{"compound": "elementary step CH3OH* → CH3* + OH* on Rh(111) at an F precoverage of 11.9 nm⁻²", "system": "slab cell with a surface area of 1.01 nm²", "method": "rev-vdW-DF2", "C–O distance in the transition state, breaking bond [angstrom]": 2.41, "absolute value of the transition-state imaginary frequency, frozen slab [1/cm]": 351, "q_Bader(ads) at the TS [e]": 0.23, "zero-point energy contribution to the forward activation barrier [eV]": -0.14}